formula, space group, case, theory, remark, average distance from the Se site to the atoms in its nearest-neighbour shell [Å]
Nb2Se9, C2/c, -, HSE06+D3, -, 2.432
C12H8AgN5Se3, C2, -, r²SCAN+D3(BJ), -, 1.866
AlNi6Se2, I4mm, at the lattice parameters of Ni6AlTe2, r2SCAN meta-GGA, doubtful: two programs disagree under PBEsol, 2.476
C5H8Se3, C2/c, -, HSE06+D3, -, 1.888
C10H4Cl2N4Se4, P21/c, -, HSE06+D3, -, 1.868
MgAs4Se8, C2/m, -, r²SCAN+D3(BJ), -, 2.575
AgSeO3, P21/m, -, DFT (PBEsol), -, 1.838
Mg2TeSe5, C2/c, -, r2SCAN meta-GGA, -, 2.707
PdNb2Se4, C2/m, -, DFT (PBEsol), -, 2.624
BiSbSe3, Cc, -, DFT (PBEsol), -, 2.823
Ag2La2CaSrSe6, Pm, -, HSE06 hybrid DFT, -, 2.917
Ti2HfSe6, C2/m, -, r2SCAN meta-GGA, -, 2.561
Ag2P2Se7, C2/m, -, r2SCAN meta-GGA, -, 2.253
C4H7BrINSe2, Cc, -, HSE06 hybrid DFT, -, 1.896
Zr2Y2Se7, C2/m, -, HSE06 hybrid DFT, -, 2.751